Computed values

[r²SCAN] diamond cubic silicon (Fd3̄m, cubic), Nᵢ center, net spin 1 μB at charge 0 and 0 μB at charge -1, in a metastable form at charge 0 (remark: such barriers missed their lab check, and real ones can be far lower): E_b (Marcus), hole capture, q = -1 = 0.01 eV
[HISS] monoclinic hafnia, Irᵢ center, net spin 1 μB at charge 0 and 0 μB at charge -1, in a metastable form at charge -1 (remark: one charge is never the lowest (negative U); such barriers missed their lab check, and real ones can be far lower): Marcus activation energy for electron capture by the defect in charge state 0 = 0.02 eV
[HISS] 4H-silicon carbide, Ca(Si) center, on the quasi-cubic site of Si, net spin 2 μB at charge 0 and 1 μB at charge -1 (remark: the spin is unsure; such barriers missed their lab check, and real ones can be far lower): Marcus activation energy for electron capture by the defect in charge state 0 = 1.62 eV, E_b (Marcus), hole capture, q = -1 = 0.39 eV
[DD-r2SCAN] C (Fd-3m), Os on C's site, net spin 0 μB at charge 0 and 1 μB at charge -1 (remark: such barriers missed their lab check, and real ones can be far lower): Marcus activation energy for electron capture by the defect in charge state 0 = 0.00 eV